First-principles data

r2SCAN+rVV10 predicts that MeOH adsorbed on bare anatase TiO2(101) (molecular adsorption, coverage 0.86 nm⁻²) has an Ead (negative values indicate attraction to the surface) of -1.18 eV. DFT-r2SCAN gives an In atom (neighbours O at 2.08, 2.14, 2.16 and 2.39 Å; nearest metal Zn at 3.24 Å; 2.04 Å from the defect) with the most spin in its sphere at an O vacancy (charge +1; the missing O was bonded to 1 In, 1 Ga and 1 Zn; nearest metals In at 2.0 Å, Ga at 2.1 Å, Zn at 2.2 Å, Ga at 3.3 Å and Ga at 3.7 Å) in amorphous InGaZnO_x (In/Ga/Zn molar ratio 1/4/1) (remark: not checked against measurements; a learned potential made the glass; this method's Ga and In couplings were 30 to 70% too small in two measured radicals; the isotropic part lacks core polarization; this form is never the stable one in HSE06) a ¹¹⁵In Fermi contact hyperfine coupling of 4262 MHz, a principal value of A(¹¹⁵In) with the smallest magnitude of 4181 MHz, a principal value of A(¹¹⁵In) with the second-largest magnitude of 4186 MHz and a principal value of A(¹¹⁵In) with the largest magnitude of 4418 MHz. DD-r2SCAN gives substitutional cobalt on the aluminum site in zinc-blende AlAs [F4̄3m, cubic] (total magnetization (μB): 2 for q = 0, 3 for q = -1) (remark: such values missed their lab check) a luminescence band width at 0 K for capture of an electron by the defect with charge 0 of 0.15 eV. r2SCAN+rVV10 predicts that wurtzite AlN with In on 41.7% of the cation sites (stress-free, one quasi-random Al28In20N48 cell) has an effective coordination number of Al of 4.0, a mean bond length of aluminum atoms of 1.914 Å, an effective coordination number of In of 4.0, a mean bond length of indium atoms of 2.131 Å, an effective coordination number of N of 3.6 and a mean bond length of nitrogen atoms of 1.972 Å. DFT-HSE06 predicts that an O atom (bonded to 4 In at 2.12 to 2.22 Å; 7.4 Å into the bixbyite In2O3 from the interface) in a stack of amorphous Al₂O₃ on cubic bixbyite In₂O₃(001) (remark: one small model of the interface) has a ground-state O partial charge from intrinsic atomic orbitals of -0.81 e. CCSD(T)//ωB97X-D3(BJ) predicts that the gas-phase EI fragmentation AlOCl + e⁻ → [AlCl]⁺ + O + 2e⁻ (remark: not checked against measurements) has a thermochemical reaction threshold ΔE(0 K) of 13.59 eV. scalar-relativistic ωB97M-V predicts that a two-atom system of uncharged B and In in free space (lowest state found, referenced to the free atoms) (remark: not checked against measurements) has a V(r = 0.4 Å) of 971.1 eV, a V(r = 0.45 Å) of 718.1 eV, a V(r = 0.5 Å) of 543.4 eV, a V(r = 0.6 Å) of 314.3 eV, a V(r = 0.7 Å) of 183.4 eV and a V(r = 0.8 Å) of 110.5 eV. transition-state theory on optB88-vdW//r2SCAN+rVV10 gives tricarbonyl(cycloheptatriene)molybdenum adsorbed on a full inhibitor layer of trimethoxy(propyl)silane (bound by Si(nPr)(OMe)3 + H* → SiC5H13O2* + CH4O; 2.8 per nm²) on amorphous SiO₂ with 4.1 OH/nm² (in-plane cell area 1.45 nm², pressure of the gas 10 Pa) (remark: not checked against measurements; one patch of a glass that a learned potential made; the slab has a lower form; with estimated vibrations) a log10 of the equilibrium fractional coverage by the intact molecule at 250 °C, ignoring reactions of -7.2. r2SCAN-D4//ωB97X-D3(BJ) gives the gas-phase addition reaction of OsO₄ with SiH₄ giving OsH(O)₃(SiH₃O) (remark: not checked against measurements; a species has a lower, rearranged form) a ΔrH(298 K) of -4.2 kJ mol⁻¹. DFT-r2SCAN predicts that an O atom (bonded to 1 In, 1 Ga and 2 Zn at 1.89 to 2.25 Å) in amorphous In-Ga-Zn oxide (In:Ga:Zn = 4:2:3) (defect-free, quenched sample 6) (remark: such values missed their lab check; a learned potential made the glass) has a C_Q(¹⁷O) of 3.83 MHz and an electric field gradient asymmetry parameter of 0.29. r2SCAN with HSE06 band edges predicts that substitutional arsenic on the nitrogen site in wurtzite InN (μ_As = -0.78 eV and μ_N = -0.2 eV, referenced to the elements) (remark: an unsure finite-size correction; the defect may not keep this charge in a larger cell; not checked against measurements) has a formation energy E_f of the defect with charge +3 for a Fermi level at the top of the valence band of 1.81 eV. r2SCAN-D4//ωB97X-D3(BJ) gives the gas-phase ion-pair formation e⁻ + Te(SiMe3)Cl → TeCl⁻ + SiMe3⁺ + e⁻ (remark: not checked against measurements) a thermochemical reaction threshold ΔE(0 K) of 6.76 eV. r2SCAN+rVV10 gives barium-doped tetragonal Hf₀.₅Zr₀.₅O₂ (space group P42/nmc) with Ba on 6.25% of its cation sites and compensating vacancies on 3.12% of its O sites (stress-free, Hf₁₅Zr₁₅Ba₂O₆₂ SQS supercell, one configuration) (remark: not checked against measurements; the tetragonal cell is distorted, and is tetragonal only on average) a mean electronic dielectric constant of 4.83. rev-vdW-DF2 gives an adlayer of OH on Si-terminated C54-TiSi2(111) (1.36 nm² cell) (remark: the surface itself rearranges) a work function at a coverage of 6.6 per nm² of 3.81 eV and an average Bader charge per adsorbate at a coverage of 6.6 nm⁻² of -0.82 e. DFT-r2SCAN gives an interstitial manganese atom in diamond cubic Si (remark: may be far off, from a poor partition) a Q_Bader(Mn), q = +2 of 0.82 e, a Q_Bader(Mn), q = +1 of 0.61 e and a Q_Bader(Mn), q = 0 of 0.46 e. LAK on r2SCAN geometries gives a Ga atom (neighbours O at 1.84, 1.86, 1.86 and 1.97 Å; nearest metal Ga at 2.85 Å; 4.83 Å from the defect) at an O vacancy (charge +1; the missing O was bonded to 3 Ga; nearest metals Ga at 1.8 Å, Ga at 2.1 Å, Ga at 2.6 Å, Ga at 3.1 Å and Ga at 3.1 Å) in amorphous Ga-Zn-O with Ga:Zn = 5:1 (remark: not checked against measurements; a learned potential made the glass; the isotropic part lacks core polarization; this form is never the stable one in HSE06) an a_iso for ⁶⁹Ga of 19.2 MHz, a smallest-magnitude principal component of the ⁶⁹Ga HFC tensor of 17.3 MHz, a ⁶⁹Ga hyperfine tensor eigenvalue of second-largest magnitude of 17.9 MHz and a ⁶⁹Ga hyperfine tensor eigenvalue of greatest magnitude of 22.6 MHz. HSE06 on r2SCAN geometries predicts that an O atom (bonded to 2 In and 2 Zn; 3.12 Å from the defect) at interstitial H (charge +1; as a hydroxyl; nearest metals Zn at 2.3 Å, Ga at 2.5 Å, Zn at 2.6 Å, Ga at 2.7 Å and Zn at 3.4 Å) in non-crystalline InGaZnO₄ (remark: such values missed their lab check; a learned potential made the glass) has a C_Q(¹⁷O) of 1.46 MHz. rev-vdW-DF2 gives the elementary step CCCCC* → CCC* + C2* on the Ru/Si-terminated (110) surface of RuSi in the CsCl structure type (remark: not checked against measurements) a ΔE_rxn (species adsorbed separately) of 0.34 eV. DFT-r2SCAN gives Li on Ga's site in wurtzite GaN [P63mc] a nearest-neighbour Li–N distance, charge state -1 of 1.96 Å, a displacement of Li from the lattice site in charge state -1 of 0.16 Å, a nearest-neighbour Li–N distance, charge state -2 of 1.99 Å and a displacement of Li from the lattice site in charge state -2 of 0.01 Å. transition-state theory on r2SCAN+rVV10 gives the reaction SiH2* → SiH* + H* (decomposition of an adsorbed fragment; the group's H moves to a surface Si atom that is two bonds from its site) bridging the two atoms of one dimer (Si and Si) on otherwise clean Si(001)-2×1 with one Ge atom in the nearest like top site not bonded to the site (2.36 nm² supercell) (remark: this method missed its lab check on barriers; the path was followed in a higher electronic state) a log10(k/s⁻¹) at 400 °C of 5.3, a log10(k/s⁻¹) at 600 °C of 7.1, a log10(k/s⁻¹) at 800 °C of 8.2 and a log10(k/s⁻¹) at 1000 °C of 9.0. CCSD(T)//ωB97X-D3(BJ) predicts that the gas-phase dissociation GaF2 → GaF + F (remark: not checked against measurements) has a bond cleavage energy at 0 K of 2.89 eV. rev-vdW-DF2 gives the reaction Ru(acac)2* + O* → Ru(CH3C(O)CHC(CH2)O)(acac)* + OH* on Ru(10-11) (acac: acetylacetonate) a length of the breaking C-H bond in the transition state of 1.48 Å, a H-O bond length in the transition state (forming bond) of 1.17 Å, a ν‡ (magnitude of the imaginary frequency, fixed slab) of 1176 cm⁻¹, a net Bader charge of the adsorbate at the transition state of -1.91 e and a ZPE correction to Ea,fwd of -0.11 eV. r2SCAN+rVV10 predicts that P(OEt)3 adsorbed on hydroxylated α-Al2O3(0001), with 15.3 bridging OH per nm² (molecular adsorption, coverage 0.73 nm⁻²) has a net charge of the adsorbed species by Bader partitioning of 0.00 e and an adsorption-induced change in vacuum level, ΔE_vac of -0.06 eV. transition-state theory on r2SCAN+rVV10 (no better than guessing on published processes) gives the initial uptake of (1-ethyl-1,4-cyclohexadiene)(ethylbenzene)ruthenium after the inhibitor acetylacetone (enol) (100 Pa; a layer with a one-molecule gap in each cell wherever it stays) on clean (100) face of TiN versus amorphous Si₃N₄ carrying 4.3 NH₂ and 4.3 NH groups per square nanometer (precursor partial pressure 10 Pa) (remark: this method missed its lab check on sticking probabilities; first steps on ideal surfaces, not a film's selectivity; one patch of a glass that a learned potential made; the limits are for a further step that takes 1 s or no time; the slab has a lower form; this approach missed its lab check on selectivity; uptake on Si3N4 is rough; uptake on TiN(100) is rough) a lower bound of log10 of the TiN(100)-to-Si₃N₄ uptake-rate ratio at 150 °C of -9.2 and an upper limit of lg(R_TiN(100)/R_Si₃N₄) at T = 150 °C of -6.9. r2SCAN+rVV10 predicts that a single Sb adatom on a free monolayer of MoS2, with one top S in 16 missing (adsorption only, no surface reaction) (remark: this method missed its lab check) has a −E_ads, relative to the free atom (positive for stable adsorption) of 3.23 eV. ωB97M-V//ωB97X-D3(BJ) gives the gas-phase abstraction Ru(cymene)(tmm) + OH → Ru(cyclo[C(C(CH3)2)CHCHC(CH3)CHCH])(tmm) + H2O (cymene: p-cymene, tmm: trimethylenemethane) (remark: this method missed its lab check on transition metals' reaction enthalpies) a ΔrH(298 K) of -120.4 kJ mol⁻¹, a ΔG_rxn (100 °C, 1 bar) of -124.4 kJ mol⁻¹, a ΔG_rxn (200 °C, 1 bar) of -125.3 kJ mol⁻¹, a ΔG_rxn (300 °C, 1 bar) of -126.3 kJ mol⁻¹ and a ΔG_rxn (400 °C, 1 bar) of -127.3 kJ mol⁻¹. r2SCAN on r2SCAN+rVV10 geometries predicts that a C atom (bonded to 3 H and C) of intact adsorbed EtOH on amorphous HfO₂ with 6.7 OH groups/nm² (surface coverage 0.84 nm⁻²) (remark: one small patch, and a learned potential made the glass) has a Q_Bader of C (ground state) of -0.01 e, a Bader charge on core-ionised C, counting the hole's positive charge of -1.12 e and a core-hole-induced increase in the adsorbate's Bader electron count (overestimates CT) of 0.09. ωB97M-V//ωB97X-D3(BJ) predicts that the gas-phase dissociation Sb(CF3)3⁺ → Sb(CF3)2⁺ (rearranged) + CF3 (remark: not checked against measurements) has a dissociation energy D_0 of 0.88 eV. DFT-r2SCAN predicts that an O atom (bonded to 4 Zn; 3.46 Å from the defect) at an O vacancy (charge +2; the missing O was bonded to 2 In and 2 Zn; nearest metals In at 1.8 Å, Zn at 2.2 Å, Zn at 2.5 Å, In at 2.9 Å and Zn at 3.2 Å) in amorphous In-Zn-O with In:Zn = 1:5 (remark: not checked against measurements; a learned potential made the glass; without the cell's charged background, about 0.2 eV higher per unit of positive charge; with the core hole its sign may differ) has an O 1s binding energy shift without final-state effects, relative to the O average in the defect-free film of 0.15 eV and an initial-state oxygen 1s core-electron binding energy minus that of the same atom without the defect of -0.02 eV. ωB97M-V//ωB97X-D3(BJ) gives gaseous GaMe(NHMe)⁻ (anion of: methyl(methylamido)gallium) a spin multiplicity of the ground state of 1. rev-vdW-DF2//r2SCAN+rVV10 predicts that the reaction Mo(NtBu)2(NMe2)2 → Mo(NtBu)2(NMe2)* + NMe2* (Mo(NtBu)2(NMe2)2 = bis(tert-butylimido)bis(dimethylamido)molybdenum) at a full inhibitor layer of butylphosphonic acid (bound by BuPO3H2 → PC4H10O3* + ½ H2; 5.4 per nm²) on W (110), bare (surface cell area 1.48 nm²) (remark: not checked against measurements; a surface atom is drawn up, over an unknown barrier; from a constrained structure, not a true saddle; its electronic state is in doubt) has an apparent activation energy relative to the separated reactants of 10.90 eV, an activation barrier from the adsorbed state of 11.52 eV and a ΔETS, inhibited minus uninhibited surface, each at its best site of 15.65 eV. r2SCAN molecular dynamics predicts that one impact of a neutral 14.3 eV Xe atom on clean (111)-oriented platinum surface (polar angle of incidence 45°, impact parameters of 1.34 Å and 1.03 Å with respect to two first-layer Pt atoms, surface temperature 0 K, depth counted downward from the top host atom) (remark: one trajectory, not a mean) has a kinetic energy of the impinging particle at a simulation time of 89.4 fs of 8.70 eV, a kinetic energy of the impinging particle at a simulation time of 97 fs of 6.55 eV, a kinetic energy of the impinging particle at a simulation time of 131.4 fs of 6.16 eV, a kinetic energy of the impinging particle at a simulation time of 173.1 fs of 7.16 eV, a kinetic energy of the impinging particle at a simulation time of 213 fs of 7.19 eV and a kinetic energy of the impinging particle at a simulation time of 253.1 fs of 7.13 eV.